Computed values

formula; space group; system; functional; remark; result
dissociation of adsorbed AlCl3F into AlCl2F* and Cl* on Al-terminated RuAl(100); -; -; harmonic transition-state theory on optB88-vdW//rev-vdW-DF2; the same calculation in rev-vdW-DF2 missed its lab check on barriers; "decadic logarithm of the forward rate coefficient in s⁻¹ at 200 °C 10.9; decadic logarithm of the forward rate coefficient in s⁻¹ at 300 °C 11.3; decadic logarithm of the forward rate coefficient in s⁻¹ at 400 °C 11.5; log10 of the reverse rate constant in s⁻¹ at 300 °C, per site at unit coverages 10.3"
AlTi3; P6_3/mmc, #194; anti-site disordering, chemical long-range order 0.00 on a scale from 0 for random to 1 for ordered; DFT (PBEsol); -; "minimum interatomic distance r_min for Al-Al pairs 2.74 Å; d_min(Al–Ti) 2.73 Å; minimum interatomic distance r_min for Ti-Ti pairs 2.71 Å"